At the r2SCAN level, LiFe2Rh2P12 [C2/m] shows a mass density of 4.72 g/cc, a decomposition energy ΔEd (compound minus competing phases) of 12 meV/atom, a cohesive energy of 4.21 eV/atom and a Fermi-level density of states of 0.20 per eV per atom.

In the lab, AgBr (Fm-3m) shows a cohesive energy of 496.8 kJ/mol (enthalpy of atomisation at 298.15 K). In the lab, AgBr (bromargyrite, Fm-3m) shows a density of 6.4772 g/cm³ (X-ray). At the r2SCAN level, CsCl-type AgBr [Pm-3m] shows a mass density of 6.88 g/cc, a decomposition energy ΔEd (compound minus competing phases) of 180 meV/atom and a cohesive energy of 2.38 eV/atom.

At the r²SCAN+rVV10 level, Ca3AsP [R-3] shows a mass density of 2.53 g/cc and a cohesive energy of 3.96 eV/atom.

At the r²SCAN+rVV10 level, V2Mo2O11 [C2/m] shows a mass density of 3.93 g/cc, a decomposition energy ΔEd (compound minus competing phases) of 32 meV/atom and a cohesive energy of 5.80 eV/atom.

According to r2SCAN, Na2BiSb [Fm-3m] has a mass density of 5.82 g/cc, a decomposition energy ΔEd (compound minus competing phases) of 137 meV/atom, a cohesive energy of 2.03 eV/atom and a Fermi-level density of states of 0.39 per eV per atom.

Experimentally, TiFe (Pm-3m) has a density of 6.5 g/cm³ (CsCl type). According to r2SCAN, CsCl-type TiFe has a mass density of 6.79 g/cc, a decomposition energy ΔEd (compound minus competing phases) of -49 meV/atom, a cohesive energy of 4.90 eV/atom and a Fermi-level density of states of 0.19 per eV per atom.

According to r2SCAN, AcGaO3 [R-3c] has a mass density of 9.30 g/cc and a cohesive energy of 5.94 eV/atom.

At the r²SCAN+rVV10 level, KSrTa2O6 [P4/mmm] shows a mass density of 7.58 g/cc, a decomposition energy ΔEd (compound minus competing phases) of 3 meV/atom, a cohesive energy of 6.80 eV/atom and a Fermi-level density of states of 0.17 per eV per atom.

Experimentally, Rb2Ge2Se5 (phase not stated) has a density of 4.04 g/cm³ (calculated from X-ray cell). At the r²SCAN+rVV10 level, Rb2Ge2Se5 [Cmcm] shows a mass density of 3.81 g/cc, a decomposition energy ΔEd (compound minus competing phases) of 17 meV/atom and a cohesive energy of 3.38 eV/atom.

According to PBE, KBaHg2 [Fm-3m] has a mass density of 6.53 g/cc, a decomposition energy ΔEd (compound minus competing phases) of 49 meV/atom, a cohesive energy of 1.13 eV/atom and a Fermi-level density of states of 1.04 per eV per atom.

At the r²SCAN+rVV10 level, Cd7Te6I2 [P-4m2] shows a mass density of 5.56 g/cc, a decomposition energy ΔEd (compound minus competing phases) of 9 meV/atom and a cohesive energy of 2.36 eV/atom.

According to r2SCAN, InZrTaN4 [Imma] has a mass density of 7.96 g/cc and a cohesive energy of 6.13 eV/atom.

According to PBE, Ca2Pd2Cd [Immm] has a mass density of 5.80 g/cc, a decomposition energy ΔEd (compound minus competing phases) of -34 meV/atom, a cohesive energy of 3.06 eV/atom and a Fermi-level density of states of 0.43 per eV per atom.

According to r²SCAN+rVV10, ordered TlI1.5Br0.5 [P4/nmm] has a mass density of 5.99 g/cc, a decomposition energy ΔEd (compound minus competing phases) of 27 meV/atom and a cohesive energy of 2.30 eV/atom.

According to r²SCAN+rVV10, trigonal thallium molybdate has a mass density of 7.10 g/cc and a cohesive energy of 4.83 eV/atom.

According to r2SCAN, ordered Cs0.5Rb0.25K0.25O [P-6m2] has a mass density of 4.18 g/cc, a decomposition energy ΔEd (compound minus competing phases) of 56 meV/atom and a cohesive energy of 2.87 eV/atom.

According to r²SCAN+D4, NbOF2 [C2] has a mass density of 4.65 g/cc and a decomposition energy ΔEd (compound minus competing phases) of 149 meV/atom.

According to r²SCAN+rVV10, ordered Ta0.5Nb2.5Te2 [P4mm] has a mass density of 8.50 g/cc, a decomposition energy ΔEd (compound minus competing phases) of 25 meV/atom, a cohesive energy of 5.62 eV/atom and a Fermi-level density of states of 0.51 per eV per atom.

At the r2SCAN level, NaPb6S7 [R-3] shows a mass density of 6.89 g/cc, a cohesive energy of 3.47 eV/atom and a Fermi-level density of states of 0.378 per eV per atom.

At the optB86b-vdW level, SbAsTe3 [P3m1] shows a mass density of 6.22 g/cc and a decomposition energy ΔEd (compound minus competing phases) of 19 meV/atom.

Experimentally, Pd2Al3 (P-3m1) has a density of 6.132 g/cm³ (X-ray). At the rev-vdW-DF2 level, delta-Pd2Al3 shows a mass density of 6.08 g/cc and a Fermi-level density of states of 0.24 per eV per atom.

At the r²SCAN+D4 level, AlSiSe3 [P-31m] shows a mass density of 4.23 g/cc and a decomposition energy ΔEd (compound minus competing phases) of 2 meV/atom.

According to r²SCAN+rVV10, LaAsSe [Pnma] has a mass density of 6.36 g/cc, a decomposition energy ΔEd (compound minus competing phases) of 12 meV/atom, a cohesive energy of 5.13 eV/atom and a Fermi-level density of states of 0.00 per eV per atom.

According to r²SCAN+rVV10, Li2CuSb [F-43m] has a mass density of 5.36 g/cc and a cohesive energy of 3.01 eV/atom.

According to r2SCAN, ScReB2 [Pnma] has a mass density of 9.17 g/cc, a decomposition energy ΔEd (compound minus competing phases) of 15 meV/atom, a cohesive energy of 6.70 eV/atom and a Fermi-level density of states of 0.12 per eV per atom.

According to r²SCAN+rVV10, BaBi2 [P21/m] has a mass density of 8.22 g/cc, a decomposition energy ΔEd (compound minus competing phases) of -19 meV/atom, a cohesive energy of 3.26 eV/atom and a Fermi-level density of states of 0.12 per eV per atom.

At the r²SCAN+rVV10 level, SbAsO3 [Pca21] shows a mass density of 5.07 g/cc, a decomposition energy ΔEd (compound minus competing phases) of 38 meV/atom and a cohesive energy of 4.23 eV/atom.

At the r²SCAN+U level, Li2UF5 [Cmmm] shows a mass density of 6.83 g/cc and a decomposition energy ΔEd (compound minus competing phases) of 55 meV/atom.

According to r2SCAN, ordered Sr0.5Ca0.5Au [Fm-3m] has a mass density of 8.47 g/cc, a decomposition energy ΔEd (compound minus competing phases) of 71 meV/atom, a cohesive energy of 3.45 eV/atom and a Fermi-level density of states of 0.64 per eV per atom.

At the optB86b-vdW level, Hf2Zr2B2Cl3 [R3m] shows a mass density of 6.90 g/cc and a Fermi-level density of states of 0.39 per eV per atom.

According to r2SCAN, HfMoAl [Cmcm] has a mass density of 9.51 g/cc, a decomposition energy ΔEd (compound minus competing phases) of 1 meV/atom, a cohesive energy of 5.55 eV/atom and a Fermi-level density of states of 0.61 per eV per atom.

According to PBE, BaCd3In2 [P6/mmm] has a mass density of 6.75 g/cc, a decomposition energy ΔEd (compound minus competing phases) of 77 meV/atom, a cohesive energy of 1.68 eV/atom and a Fermi-level density of states of 0.45 per eV per atom.